Computed values

Au4 Mg1 Sc5 (P4/mmm) / DFT-r2SCAN (remark: metallic, and in good metals electrons carry most of the heat) / Pugh ratio (K/G) 2.35 / longitudinal sound velocity 4.01 km s⁻¹ / shear wave velocity 2.09 km s⁻¹ / average speed of sound 2.34 km s⁻¹ / Debye temperature 256 K / amorphous limit of the lattice thermal conductivity 0.62 W m-1 K-1